interstitial H near the interface of SiO2 on Si(110), 7.5 Å into the Si from interface 2, bonded to 2 Si at charge +1, bonded to 1 Si at charge -1, Fermi level at the VBM of Si, against H2 molecules by r2SCAN (remark: one site in one model; not checked against measurements) -> defect formation energy in charge state +1 1.07 eV, defect formation energy in charge state 0 1.72 eV, defect formation energy in charge state -1 2.19 eV
on Rh(211), the step SiH₃OC(CH₃)(CHC(CH₃)(O))(a) → acac(a) + SiH₃(a), acac: acetylacetonate by optB88-vdW//rev-vdW-DF2 (remark: the same calculation in rev-vdW-DF2 missed its lab check; a lower, chelated state may have been missed; the path may rise further; it probably has a faster way to split; only an estimate, as no saddle converged; further bonds break past the saddle) -> E_a from the adsorbed reactant 0.13 eV
SiC (F4̄3m, No. 216), hydrogen interstitial at the Si-core Lomer edge dislocation, Burgers vector 1/2⟨110⟩, line along ⟨110⟩, glide plane (001), core structure: 5/7 ring, one defect per 12.3 Å of line by r2SCAN (remark: not checked against measurements; the crystal between the cell's cores is strongly sheared) -> Fermi level above the bulk VBM at which the defect at the core changes between charge states +1 and 0 1.45 eV, charge transition level ε(+1/-1) in the bulk, relative to the VBM 1.30 eV
BBr₂BBr + Br⁻ channel of DEA to gaseous B₂Br₄, parent molecule: diboron tetrabromide by CCSD(T)//ωB97X-D3(BJ) (remark: not checked against measurements) -> thermochemical onset at 0 K 0.65 eV
sinoite (Si₂N₂O), F–B complex (F_O–B_Si), charge 0, atom: F with 1 Si at 1.61 Å, part of the defect by r²SCAN ΔSCF (remark: such values missed their lab check, which had only other elements) -> F 1s core-level binding energy shift relative to substitutional F on the O site in charge state +1 -2.86 eV, initial-state term of ΔE_B(F 1s) (reference: F on the O site, defect charge +1) -3.13 eV, F 1s XPS shift due to final-state effects (referenced to fluorine substituting for oxygen in the +1 charge state) 0.27 eV
product complex of the gas-phase silylation Ru(MeCp)2 + SiH4 → Ru(MeCp)(SiH3) + MeCpH, singlet; MeCpH: 1-methylcyclopentadiene by ωB97X-D3(BJ) -> entropy with respect to the infinitely separated reactants (298 K, 1 bar) -150.3 J/(mol K), length of the additional C-Si bond between the two reactants 2.92 angstrom, C–Si Mayer BO (additional inter-reactant bond) 0.13, q_Hirshfeld (first reactant fragment) 0.16 e
wurtzite Ga₀.₇₅Sc₀.₂₅N doped with 4.17% Y on the cation sites, stress-free, one quasi-random Ga34Sc12Y2N48 cell by PBEsol (remark: not checked against measurements) -> a-axis lattice parameter 3.297 angstrom, lattice parameter c 5.203 angstrom
gas-phase reaction Ru(CO)4(py) → Ru(CO)3(py) + CO, py: pyridine by ωB97M(2)//PBE0-D3(BJ) (remark: this method missed its lab check) -> ΔH_diss(298 K) of the bond 115.2 kJ/mol
amorphous mixed oxide of indium, gallium and zinc in the atomic proportions 1:1:4, O atom (of those within 4 Å) whose 1s level changes most at an O vacancy holding one H (charge +1) by HSE06 on r²SCAN geometries (remark: such values missed their lab check; a learned potential made the glass; some sites include a lasting rearrangement of the glass) -> mean abs(C_Q) of ¹⁷O over 12 sites 3.04 MHz, 12-site minimum of the magnitude of C_Q = eQV_zz/h for O-17 1.09 MHz, 12-site maximum of the magnitude of C_Q = eQV_zz/h for O-17 5.79 MHz, 1σ scatter of absolute ¹⁷O C_Q values over 12 sites 1.47 MHz, absolute value of C_Q(¹⁷O), averaged over the 3 sites with 1 Ga + 3 Zn coordination 3.18 MHz, absolute value of C_Q(¹⁷O), averaged over the 3 sites with 2 In + 2 Zn coordination 2.52 MHz
pristine W(110), reaction MoCl5 → MoCl5* (between the inhibitors) at a full inhibitor layer of iodoethane (bound by EtI → C2H4* + I* + ½ H2; 2.7 per nm²), 1.48 nm² cell, gas at 10 Pa by transition-state theory on rev-vdW-DF2//r²SCAN+rVV10 (remark: not checked against measurements; from a constrained structure, not a true saddle; the inhibitors move aside, over an unknown barrier; the top may be a constrained point on the way into the layer; with estimated vibrations) -> log10(k_rev/s⁻¹) at 400 °C 5.7
zinc blende AlAs, substitutional Sn impurity at the As site (Sn_As), charge -1, no free-carrier scattering by HSE06 (partly with r²SCAN force constants) + T-matrix and Boltzmann transport (remark: the same calculation in r2SCAN missed its lab check on dopants that give free carriers; the defect's scattering is probably a little low) -> threshold defect concentration (10% decrease in lattice thermal conductivity κ_lat, 300 K) 4.4e+18 per cm³, threshold defect concentration (50% decrease in lattice thermal conductivity κ_lat, 300 K) 6.9e+19 per cm³
amorphous BN with sp² bonding, reaction B-N + NH3 → B-NH2 + H-N of one molecule with one B-N bond, at one 1.48 Å bond picked for a low transition state, with the attacked B bonded to 3 N, and the leaving N to 3 B at angles of 102° and 143° to the bond by PBE0-D3(BJ) on r²SCAN+rVV10 geometries (remark: the same calculation in r2SCAN+rVV10 missed its lab check on reaction energies; the glass is a bond-switching model; other bonds change too) -> reaction energy ΔE referenced to the isolated molecule and the bare glass, negative if favorable -2.63 eV
Si_3≡Si• centre near the interface of SiO₂ on Si₀.₇₅Ge₀.₂₅(001) strained to Si, 0.8 Å into the Si0.75Ge0.25 from interface 2, total charge 0, reaction: Si-H → H in one of that atom's back bonds by r²SCAN + transition-state theory with a kT/h prefactor (remark: one path at one site in one model; the same calculation in HSE06 missed its lab check) -> log10 of the ZPE-corrected forward rate constant in s⁻¹ at 125 °C -7.6, log10 of the ZPE-corrected forward rate constant in s⁻¹ at 400 °C 1.0, log10 of the backward rate constant in s⁻¹, including ZPE correction, at 125 °C 9.9, log10 of the backward rate constant in s⁻¹, including ZPE correction, at 400 °C 11.4
zinc blende BP, substitutional Sn impurity at the P site (Sn_P), charge -1 by r2SCAN -> nearest-neighbor Sn–B distance (4 B atoms) 2.17 angstrom, Sn–B bond-stretching stiffness for each of the 4 B atoms closest to Sn 10.6 eV/Å²
isolated slab with 6 metal-atom layers built from bulk antipolar Pbca HfO₂ in the (001) orientation, indexed on a 10.0 × 5.2 × 5.0 Å cell, bare by r²SCAN+rVV10 (remark: this method missed its lab check) -> cation layer 1–2 spacing change vs. bulk (layer 1 at surface, avg. of both sides) -9.8 %, cation layer 2–3 spacing change vs. bulk (layer 1 at surface, avg. of both sides) 2.0 %, cation layer 3–4 spacing change vs. bulk (layer 1 at surface, avg. of both sides) -0.2 %
reaction TaCp(CO)4* + H* → Ta(CO)4* + CpH* on Si-terminated TaSi2(10-12) by rev-vdW-DF2 (remark: a lower path, on which other bonds change too, may exist; DFT didn't follow the whole path) -> d(Ta–C) at the transition state for the bond being cleaved 2.39 angstrom, length of the forming C-H bond in the transition state 2.48 angstrom, magnitude of the TS imaginary frequency with the slab atoms held fixed 52 cm-1, total net Bader charge of the adsorbed species in the TS geometry -2.58 e, ΔE_ZPE‡ for the forward reaction -0.04 eV